DFT results

1. Ta(NH₂)Cl* + H* → Ta(NH₂)* + HCl* on the N-terminated ε-TaN(10-11) surface: harmonic transition-state theory on r²SCAN+rVV10//rev-vdW-DF2 (remark: the same calculation in rev-vdW-DF2 missed its lab check on barriers; freeing the products takes more than this barrier; only an estimate, as no saddle converged; a reactant or product has no intact minimum) log10 k_fwd (s⁻¹ per site, unit coverages) at 200 °C -21.0, log10 k_fwd (s⁻¹ per site, unit coverages) at 300 °C -15.0, log10 k_fwd (s⁻¹ per site, unit coverages) at 400 °C -10.8
2. reaction Ir(MeCp)(chd)* → Ir(chd)* + (MeCp)* on Ir(211), chd: 1,3-cyclohexadiene: harmonic transition-state theory on rev-vdW-DF2 (remark: this method missed its lab check on barriers) log10 of the forward rate constant in s⁻¹ at 200 °C 3.9, log10 of the forward rate constant in s⁻¹ at 300 °C 5.5, log10 of the forward rate constant in s⁻¹ at 400 °C 6.6, common logarithm of the rate constant of the back reaction in s⁻¹ per site, at 300 °C and unit coverages -6.6, log10 γ at 300 °C, γ = reaction probability per gas-surface collision 0.0
3. surface decomposition of CH₃CH₂CH* to CH₃CH₂C* + H* on the Al termination of Al₃Ti(110): harmonic transition-state theory on rev-vdW-DF2 (remark: this method missed its lab check on barriers) log10 of the forward rate constant in s⁻¹ at 200 °C 9.2, log10 of the forward rate constant in s⁻¹ at 300 °C 9.9, log10 of the forward rate constant in s⁻¹ at 400 °C 10.4, common logarithm of the rate constant of the back reaction in s⁻¹ per site, at 300 °C and unit coverages 10.7
4. CNH₂* dissociation to CNH* + H* at the (10-11) surface of ruthenium: harmonic transition-state theory on optB88-vdW//rev-vdW-DF2 (remark: the same calculation in rev-vdW-DF2 missed its lab check on barriers) log10 of the forward rate constant in s⁻¹ at 200 °C 2.5, log10 of the forward rate constant in s⁻¹ at 300 °C 4.5, log10 of the forward rate constant in s⁻¹ at 400 °C 5.9, common logarithm of the rate constant of the back reaction in s⁻¹ per site, at 300 °C and unit coverages 1.9
5. the reaction HCOOH* → CHOH* + O* on Mo(110) precovered with 5.3 Cl per nm², 1.12 nm² cell: harmonic transition-state theory on rev-vdW-DF2 (remark: this method missed its lab check on clean surfaces' barriers; the layer rearranges into a higher form than its reference, and a lower one may exist; the barrier may be too high, as the path starts above the reactants' lowest state) log10 of the forward rate constant in s⁻¹ at 200 °C 9.7, log10 of the forward rate constant in s⁻¹ at 300 °C 10.3, log10 of the forward rate constant in s⁻¹ at 400 °C 10.8
6. the reaction cyclo[CH2CHCHCHCHCH]* → C6H6* + H* on Rh(211): harmonic transition-state theory on rev-vdW-DF2 (remark: this method missed its lab check on barriers) log10 of the forward rate constant in s⁻¹ at 200 °C 10.1, log10 of the forward rate constant in s⁻¹ at 300 °C 10.6, log10 of the forward rate constant in s⁻¹ at 400 °C 11.0, common logarithm of the rate constant of the back reaction in s⁻¹ per site, at 300 °C and unit coverages 4.1
7. elementary step cyclo[CH₂CH₂CH₂CH₂CH]* → cyclo[CH₂CH₂CH₂CHCH]* + H* on the Co/Si-terminated CoSi₂(110) surface: harmonic transition-state theory on rev-vdW-DF2 (remark: this method missed its lab check on barriers) log10 of the forward rate constant in s⁻¹ at 200 °C 7.3, log10 of the forward rate constant in s⁻¹ at 300 °C 8.3, log10 of the forward rate constant in s⁻¹ at 400 °C 9.0, common logarithm of the rate constant of the back reaction in s⁻¹ per site, at 300 °C and unit coverages 6.9
8. breakup of surface-bound HCHO into an adsorbed CH₂ fragment and one oxygen adatom on the scandium/silicon-terminated (010) face of ScSi (c the shortest axis, b the longest): harmonic transition-state theory on r²SCAN+rVV10//rev-vdW-DF2 (remark: the same calculation in rev-vdW-DF2 missed its lab check on barriers) log10 of the forward rate constant in s⁻¹ at 200 °C -0.2, log10 of the forward rate constant in s⁻¹ at 300 °C 2.2, log10 of the forward rate constant in s⁻¹ at 400 °C 3.8, log10 γ at 300 °C, γ = reaction probability per gas-surface collision 0.0
9. formation of C2* and H* from CHC* on the Co/Si-terminated CoSi(100) slab at an initial coverage of 13.7 Si* per nm², slab area 1.17 × 10⁻¹⁴ cm² per cell: harmonic transition-state theory on rev-vdW-DF2 (remark: this method missed its lab check on clean surfaces' barriers) log10 of the forward rate constant in s⁻¹ at 200 °C -5.2, log10 of the forward rate constant in s⁻¹ at 300 °C -2.0, log10 of the forward rate constant in s⁻¹ at 400 °C 0.3
10. the reaction CH2CHNH2* → CHCHNH2* + H* on Al/Ni-terminated NiAl(110): harmonic transition-state theory on rev-vdW-DF2 (remark: this method missed its lab check on barriers) log10 of the forward rate constant in s⁻¹ at 200 °C 6.4, log10 of the forward rate constant in s⁻¹ at 300 °C 7.4, log10 of the forward rate constant in s⁻¹ at 400 °C 8.2, common logarithm of the rate constant of the back reaction in s⁻¹ per site, at 300 °C and unit coverages 7.2, log10 γ at 300 °C, γ = reaction probability per gas-surface collision -3.4
11. reaction WBr₅* + SiH₃* → WBr₄* + SiH₃Br* on the Si-terminated tetragonal WSi₂(112) surface: harmonic transition-state theory on r²SCAN+rVV10//rev-vdW-DF2 (remark: the same calculation in rev-vdW-DF2 missed its lab check on barriers; further bonds break past the saddle) log10 k_fwd (s⁻¹ per site, unit coverages) at 200 °C 3.1, log10 k_fwd (s⁻¹ per site, unit coverages) at 300 °C 5.1, log10 k_fwd (s⁻¹ per site, unit coverages) at 400 °C 6.5
12. SiHF₃* → SiHF₂* + F* on the Si-terminated (10-11) surface of hexagonal MoSi₂: harmonic transition-state theory on optB88-vdW//rev-vdW-DF2 (remark: the same calculation in rev-vdW-DF2 missed its lab check on barriers) log10 of the forward rate constant in s⁻¹ at 200 °C 1.0, log10 of the forward rate constant in s⁻¹ at 300 °C 2.8, log10 of the forward rate constant in s⁻¹ at 400 °C 4.1, log10 γ at 300 °C, γ = reaction probability per gas-surface collision -9.9